Computed values

Formula  Case  Functional  Remark  Result
bare Mo(110)  reaction MoO2Cl2 → MoO2Cl* + Cl* at a full inhibitor layer of phenylphosphonic acid (bound by PhPO3H2 → PC6H6O3* + ½ H2; 2.0 per nm²), less one molecule per cell,, 1.54 nm² cell, gas at 10 Pa  transition-state theory on r2SCAN+rVV10  not checked against measurements; an upper limit; with estimated vibrations  log10 of the reaction probability per collision (400 °C) 0.0
HfO$_2$(-111) (monoclinic, hydroxylated, terminal OH 2.3/nm², bridging OH 2.3/nm²)  reaction O-[C3H9Si]* + Ru(EtCp)2 → O-Ru(EtCp)* + [C3H9Si]EtCp (Ru(EtCp)2 = bis(ethylcyclopentadienyl)ruthenium) at a full inhibitor layer of (dimethylamino)trimethylsilane (bound by SiMe3(NMe2) + H* → SiC3H9* + C2H7N; 3.1 per nm²), lateral cell area 1.31 nm², under 10 Pa of gas  transition-state theory on rev-vdW-DF2//r2SCAN+rVV10  not checked against measurements; from a constrained structure, not a true saddle; with estimated vibrations  log10 of the reaction probability per collision (250 °C) -57.8
clean TiN(100) surface  reaction [C4H10O3P]* + Mo(CO)6 → [C4H10O3P]Mo(CO)5* + CO at a full inhibitor layer of butylphosphonic acid (bound by BuPO3H2 → PC4H10O3* + ½ H2; 5.6 per nm²), less one molecule per cell,, lateral cell area 1.78 nm², under 10 Pa of gas  transition-state theory on optB88-vdW//r2SCAN+rVV10  not checked against measurements; from a constrained structure, not a true saddle; with estimated vibrations  log10 of the reaction probability per collision (250 °C) -37.0
amorphous SiO$_2$ surface with 4.1 F atoms per nm²  reaction Ru(PhEt)(Et-chd) → Ru(PhEt)* + Et-chd (Ru(PhEt)(Et-chd) = (1-ethyl-1,4-cyclohexadiene)(ethylbenzene)ruthenium), lateral cell area 1.45 nm², under 10 Pa of gas  transition-state theory on optB88-vdW//r2SCAN+rVV10  r2SCAN+rVV10 missed its lab check on sticking probabilities; a higher saddle may lie on the way; a lower path may exist; a structure isn't fully relaxed; an unconfirmed saddle; an upper limit; one patch of a glass that a learned potential made; the slab has a lower form  log10 of the reaction probability per collision (250 °C) -24.1
bare ruthenium(0001)  reaction Ru(tmm)(CO)3 → C7H5O3Ru* + H* (by C-H scission; Ru(tmm)(CO)3 = tricarbonyl(trimethylenemethane)ruthenium) at a full inhibitor layer of dichlorodimethylsilane (bound by SiMe2Cl2 → SiC2H5Cl2* + ½ H2; 2.5 per nm²), lateral cell area 1.57 nm², under 10 Pa of gas  transition-state theory on r2SCAN+rVV10  not checked against measurements; a higher saddle may lie on the way; an unconfirmed saddle; may include the layer's own decomposition; other bonds change too; the true top may be higher; with estimated vibrations  log10 of the reaction probability per collision (250 °C) 0.0